Calculated properties

Within DFT-r2SCAN, VFe3 (I4/mmm, No. 139) (on the lattice of VPt3) (remark: doubtful) is found to have a calculated band-gap energy of 0.00 eV. Within DFT-PBEsol, Pb3Hg2Te5 (R-3m, No. 166) is found to have a calculated band-gap energy of 0.00 eV. Within DFT-HSE06, Ta2NbB6 (R-3m, No. 166) is found to have a calculated band-gap energy of 0.00 eV. TaNiTe5 (Cmcm, No. 63) was studied in DFT (LDA), where its calculated band-gap energy equals 0.00 eV. Within DFT-HSE06, Zr2CrMnCo2 (Cmcm, No. 63) (-3% biaxial strain in the (100) plane) (remark: doubtful: it relaxed to a cell whose proportions differ from the given one's by over 8%) is found to have a calculated band-gap energy of 0.00 eV. Within DFT-HSE06, CrFCl2 (Immm, No. 71) (+2% biaxial strain in the (001) plane, other dimensions held) is found to have a calculated band-gap energy of 3.29 eV. rhombohedral BiFeO3 (+1% biaxial strain in the (11-20) plane) was studied in WC, where its calculated band-gap energy equals 0.85 eV. Within DFT-HSE06, Rb2Cd2PAs (P3m1) (on the lattice of Rb2Ge2PAs) is found to have a calculated band-gap energy of 0.00 eV. Pd8Sn2Bi (C2/m, No. 12) was studied in HISS, where its calculated band-gap energy equals 0.00 eV. Within DFT-r2SCAN, PdPt5Ge3 (Amm2, No. 38) is found to have a calculated band-gap energy of 0.00 eV. Pt5CuAl4 (P4/mmm, No. 123) was studied in DFT-HSE06, where its calculated band-gap energy equals 0.00 eV. Sn3ZrSSe7 (Cm) was studied in GW (G0W0@r2SCAN), where its calculated band-gap energy equals 0.65 eV. C6Cl2N4S2 (P21/c, No. 14) (at 6 GPa) was studied in DD-RSH-CAM, where its calculated band-gap energy equals 1.94 eV. As measured, Sb2Te3 (phase not stated) has a band gap of 0.3 eV (approximate value, p-type). Sb2Te3 (P-3m1, No. 164) (+3% uniaxial strain along [1-100], other dimensions held) was studied in PBEsol+D3(BJ), where its calculated band-gap energy equals 0.19 eV. Within DFT-r2SCAN, Ni2Ge (P63/mmc, No. 194) (-0.8% uniaxial strain along [11-20]) is found to have a calculated band-gap energy of 0.00 eV. Within TASK, Cd2Hg4S3Se3 (P3m1, No. 156) is found to have a calculated band-gap energy of 0.49 eV. YMnGe2 (Cmcm, No. 63) was studied in rMS-RPBEl (remark: not the ground state), where its calculated band-gap energy equals 0.00 eV. Within PBE0@PBE, Mg2GeSiO6 (Cc) (+1.2% uniaxial strain along [001]) is found to have a calculated band-gap energy of 6.08 eV. Within revM11, Y3ScO6 (R3, No. 146) (+1.6% uniaxial strain along [0001]) is found to have a calculated band-gap energy of 11.68 eV. Within MN12-SX, C5As4 (R3c, No. 161) (at 2 GPa) is found to have a calculated band-gap energy of 0.00 eV. Within DFT-r2SCAN, WOs2Ni (P4/mmm) is found to have a calculated band-gap energy of 0.00 eV. Ba2HfGeO6 (P4/mmm) was studied in optB86b-vdW, where its calculated band-gap energy equals 1.46 eV. Mo4S2Te3Se3 (Pm, No. 6) was studied in N12-SX, where its calculated band-gap energy equals 1.09 eV. Within optB88-vdW, Hf2V2C3N (R-3m, No. 166) is found to have a calculated band-gap energy of 0.00 eV. C4Cl4S3 (P-1) (at 4.5 GPa) was studied in r2SCAN+D3(BJ), where its calculated band-gap energy equals 1.64 eV. HgAsP (R3m, No. 160) was studied in DFT-HSE06, where its calculated band-gap energy equals 0.50 eV. Within DFT-r2SCAN, Mo2CoGe (F-43m) (on the lattice of Fe2CoGe) is found to have a calculated band-gap energy of 0.00 eV. Au2GaPb2 (Cmc21) (-0.75% uniaxial strain along [100]) was studied in DFT-r2SCAN, where its calculated band-gap energy equals 0.00 eV. KRb3Li4Te4 (P-1, No. 2) was studied in TASK, where its calculated band-gap energy equals 4.84 eV. Within DFT-HSE06, Ga4BAs2Sb3 (Imm2, No. 44) is found to have a calculated band-gap energy of 0.92 eV. Within DFT-r2SCAN, CdIn4P4Se (R3m, No. 160) is found to have a calculated band-gap energy of 0.87 eV. CoPt3Ni4 (C2/m, No. 12) was studied in HSEsol, where its calculated band-gap energy equals 0.00 eV.